Calculated properties

At the MACE-MPA-0 (machine-learned potential) level, Sr2TaSnO6 [P4/mmm] shows a mean atomic volume of 14 Å^3/atom. At the LDA (VWN) level, ZrTi2S6 [P-3m1] (remark: doubtful: the gap is so narrow that the bands may be crossed or inverted) shows a theoretical band-gap energy of 0.0 eV.